Task: estimate the DFT-r2SCAN result for MoPt2-type WPt2.
Answer: avg. Bader vol. (W) 13.0 Å3 and avg. Bader vol. (Pt) 16.3 Å3

Q: What does r²SCAN shifted to the HSE06 gap give for CaLa2S2F4 [I4/mmm]?
A: The long-wavelength index of refraction is 2.09, the electronic dielectric constant is 4.38, the n(589 nm) is 2.17, the zero-frequency electronic birefringence Δn(0) is 0.129, the birefringence (λ = 589 nm) is 0.161 and the absorption threshold for vertical transitions at α = 1 μm⁻¹ is 3.38 eV.

Task: estimate the DFT-r2SCAN result for NbV2In [P4/mmm, tetragonal].
Answer: reflectivity (450 nm) 54 %, reflectivity (550 nm) 54 %, reflectivity (633 nm) 53 % and reflectivity (650 nm) 53 %

Task: estimate the r²SCAN+rVV10 result for NaYGeCl6 [P-31c].
Answer: Y 4d electron count per atom (filled states) 1.6, Ge 4s electron count per atom (filled states) 2.0, barycentre of the filled part of the Ge 4s band referenced to the valence band edge Ev -5.23 eV, Ge 4p electron count per atom (filled states) 1.5, Cl 3p electron count per atom (filled states) 5.5 and barycentre of the filled part of the Cl 3p band referenced to the valence band edge Ev -2.25 eV

Q: What does r²SCAN+U give for NiGeO3 [Pmma, orthorhombic]?
A: The rigidity modulus is 38.7 GPa, the Young modulus is 100 GPa, the Poisson's ratio (μ) is 0.30, the D_calc is 5.39 g cm⁻³, the inverse volume compressibility is 59.3 GPa and the universal anisotropy index A^U is 5.2.

Q: What does DFT-r2SCAN give for Ti2TaC3 [Pnma, orthorhombic]?
A: The reflectivity (450 nm) is 44 %, the reflectivity (550 nm) is 39 %, the reflectivity (633 nm) is 35 % and the reflectivity (650 nm) is 34 %.

Q: What does r²SCAN+rVV10 give for FrRbTiSe3 [C2/m, monoclinic]?
A: The main component Vzz of the EFG tensor at Fr is 6.66 ×10²¹ V/m², the EFG asymmetry (Fr) is 0.61, the main component Vzz of the EFG tensor at Rb is -2.15 ×10²¹ V/m², the EFG asymmetry (Rb) is 0.32, the magnitude of CQ(Rb) is 6.96 MHz and the Rb NQR frequency ν_NQR (highest line) is 3.54 MHz.

Task: estimate the DFT-r2SCAN result for CsPdH2 [Cmcm, orthorhombic] (remark: metallic, and in good metals electrons carry most of the heat).
Answer: bulk modulus divided by modulus of rigidity 3.24, longitudinal sound velocity 2.57 km/s, transverse acoustic velocity 1.20 km/s, mean acoustic wave velocity 1.35 km/s, θ_Debye 143 K and minimum lattice thermal conductivity 0.35 W/m·K